First-principles data

Within r²SCAN, Ge solute in (001)-oriented Si (+3% strain) in contact with Bi at Δμ = −0.3 eV is found to have a surface energy γ of 0.728 J m-2, a distance in Δμ to the closest phase boundary of 0.57 eV and a seg. energy of -0.0871 eV.
Within r2SCAN, Ge solute in (001)-oriented Si (−1% strain) in contact with Br at Δμ = −0.45 eV is found to have a surface energy γ of 0.799 J m-2, an average surface stress τ_avg of 0.00871 N/m, a distance in Δμ to the closest phase boundary of 0.59 eV and a seg. energy of -0.0400 eV.
Within r²SCAN, P in Ge(001) at +3% strain under Te at Δμ = −0.15 eV is found to have a surface energy γ of 0.297 J m-2, a threshold chemical potential for clearing of -0.926 eV, an average surface stress τ_avg of -0.0603 N/m, a distance in Δμ to the closest phase boundary of 0.78 eV and a seg. energy of -0.000296 eV.